Calculations on Ga-site Pb in wurtzite gallium mononitride (q = -1, defect density 1×10²⁰ cm⁻³, without phonon-carrier scattering) with HSE06 (partly with r2SCAN force constants) + T-matrix and Boltzmann transport (remark: the same calculation in r2SCAN missed its lab check on dopants that give free carriers; the defect's scattering is probably a little low) yield a mean phonon-defect scattering rate (1 THz) of 0.56 ns⁻¹, a mean phonon-defect scattering rate (1.5 THz) of 7.1 ns⁻¹, a mean phonon-defect scattering rate (2 THz) of 230 ns⁻¹, a mean phonon-defect scattering rate (3 THz) of 82 ns⁻¹, a mean phonon-defect scattering rate (4 THz) of 58 ns⁻¹ and a mean phonon-defect scattering rate (6 THz) of 75 ns⁻¹. With DFT-HSE06, we obtain for the Ga–Sc complex (Ga_Zr–Sc_Zr) in monoclinic zirconium(IV) oxide [P2₁/c] (charge -1, spin 1/2, about C1 symmetry, nucleus: Zr with 7 O at 2.05 to 2.29 Å, 4.75 Å from the atom with the most spin) (remark: this charge is never the stable one) a quadrupole coupling eQVzz/h of ⁹¹Zr of -27.8 MHz, a field-gradient asymmetry η of 0.50 and a net spin on the atom (in its Voronoi cell) of 0.001 electrons.